DFT results

| Compound | Symmetry | Case | Functional | Result |
|---|---|---|---|---|
| alpha-Ga2O3 | R-3c | (0001) surface | DFT (r2SCAN) | ionization energy 7.01 eV |
| SnNiSc | F-43m | - | DFT (r2SCAN) | crystal density 6.40 g/cc; energy of cohesion 4.63 eV/atom; density of states at the Fermi energy 1.049 per eV per atom |
| Ga2In2As2PSb (ε = −2%) | - | - | VASP (mBJ) | log10 of the direct Auger recombination coefficient for electrons -29.89 cm⁶/s; height of the lowest X or L valley 0.369 eV |
| InBaGeH | P-3m1 | - | r2SCAN+rVV10 | magnetic moment 0.00 μB/atom |